DFT results

* NiSi (Pnma), Br at a vacancy trap on the Si sublattice, Br with 6 Ni and 2 Si neighbors, incl. vacancy formation, μ_Br from HBr with H2 released, μ_Si from pure Si: r2SCAN+rVV10 on rescaled r2SCAN geometries (remark: not checked against measurements) energy of solution ΔE_sol (ZPE not included) 3.59 eV, impurity solution energy after r2SCAN zero-point correction 3.59 eV
* NiSi2 (Fm-3m), Pt atom occupying a Si lattice site (PtSi), chemical potentials bounded by the elemental phases or spontaneous vacancy formation, competing compounds not considered: PBEsol on r2SCAN geometries (remark: not checked against measurements; may not be converged with the cell's size) Pt impurity formation energy in the Ni-rich limit, referenced to bulk Pt -1.66 eV, Pt impurity formation energy in the Si-rich limit, referenced to bulk Pt -0.98 eV
* In_i in a-SiCN:H ([H] = 21 at.%), charge state +3, E_F at midgap, averaged over the lowest-energy site of each cell: HSE06 on r2SCAN geometries (remark: not checked against measurements; the glass is a bond-switching model; the guest binds to a flaw of the glass in some cells; the glass settled further in some cells) solution energy relative to a free indium atom 1.43 eV
* an extra Rh atom in amorphous LaAlO3, charge +1, Fermi level at mid-gap, mean over cells' lowest sites: PBEsol on r2SCAN geometries (remark: not checked against measurements; a learned potential made the glass) formation energy in the Rh-rich limit (bulk Rh reference) 1.99 eV, solution energy relative to a free rhodium atom -4.68 eV
* an extra Bi atom in amorphous Ru80P20, relaxed from the largest voids, mean over sites: PBEsol on r2SCAN geometries (remark: not checked against measurements; a learned potential made the glass) formation energy in the Bi-rich limit (bulk Bi reference) 2.11 eV
* added V atom in a-Ta39Al14N47, atom relaxed after insertion at the largest voids, unweighted mean over sites: PBEsol on r2SCAN geometries (remark: not checked against measurements; a learned potential made the glass) formation energy in the V-rich limit (bulk V reference) 0.67 eV
* Ni atom inserted into amorphous Y2O3, charge state q = 0, lowest-energy site per supercell, averaged over supercells: r2SCAN+rVV10 on r2SCAN geometries (remark: not checked against measurements; a learned potential made the glass; the glass settled further in some cells) formation energy in the Ni-rich limit (bulk Ni reference) 1.26 eV, solution energy relative to a free nickel atom -3.58 eV
* Hf atom inserted into amorphous Ti38B25N37, atom relaxed after insertion at the largest voids, unweighted mean over sites: r2SCAN meta-GGA (remark: not checked against measurements; a learned potential made the glass) formation energy in the Hf-rich limit (bulk Hf reference) -1.27 eV
* Mo3Si (Pm-3n), interstitial Cl, most stable site, Cl taken from HCl with release of H2: r2SCAN+rVV10 on rescaled r2SCAN geometries (remark: not checked against measurements) energy of solution ΔE_sol (ZPE not included) 8.48 eV, impurity solution energy after r2SCAN zero-point correction 8.50 eV
* IrO2 (P42/mnm), Sb atom occupying an O lattice site (SbO), chemical potentials bounded by the elemental phases or spontaneous vacancy formation, competing compounds not considered: r2SCAN meta-GGA (remark: not checked against measurements) Sb impurity formation energy in the Ir-rich limit, referenced to bulk Sb 6.10 eV, Sb impurity formation energy in the O-rich limit, referenced to bulk Sb 7.53 eV
* Ag (Fm-3m), Cd on Ag's site: r2SCAN meta-GGA (remark: not checked against measurements) Cd defect formation energy (reference: elemental bulk Cd) -0.20 eV
* MoSi2 (I4/mmm), O trapped at a vacancy of Mo, O next to 3 Si, including the vacancy's formation, O taken from O2 gas, removed Mo referred to the pure element: r2SCAN meta-GGA (remark: not checked against measurements; vacancy energies converge slowly with the cell's size in this crystal) energy of solution ΔE_sol (ZPE not included) 1.76 eV, solution energy E_sol including zero-point energy 1.79 eV
* Ti5Si3 (P63/mcm), La atom occupying a Si lattice site (LaSi): r2SCAN meta-GGA (remark: not checked against measurements) dissolution energy of La with elemental bulk La and Si as reference states 5.61 eV
* WC (P-6m2), Cd atom occupying a W lattice site (CdW): PBEsol on r2SCAN geometries (remark: not checked against measurements) dissolution energy of Cd with elemental bulk Cd and W as reference states 6.11 eV
* NbC (Fm-3m), Ni atom occupying a C lattice site (NiC): RPBE on r2SCAN geometries (remark: not checked against measurements; the ideal crystal is unstable in this method) dissolution energy of Ni with bulk Ni and diamond as reference states 1.83 eV
* an extra Co atom in amorphous Sc2O3, charge -1, Fermi level at mid-gap, mean over cells' lowest sites: PBEsol on r2SCAN geometries (remark: not checked against measurements; a learned potential made the glass) formation energy in the Co-rich limit (bulk Co reference) 3.35 eV, solution energy relative to a free cobalt atom -2.47 eV